hybrid DFT (HSE06) predicts that (V_N + H) near the interface of polar-oriented Al0.25Ga0.75N with overlying Si3N4 (1.4 Å deep in a-Si3N4 on N-face Al0.25Ga0.75N (000-1), interface 2) (remark: one site in one model; the passivant doesn't stay bonded at the defect; binding against interstitial H probably comes from the glass's unlike sites, not an attraction; its depth differs with its charge; not checked against measurements) has an energy gained by binding H, relative to interstitial H 5.7 Å into a-Si3N4, for EF at the centre of the Al0.25Ga0.75N gap of 1.34 eV.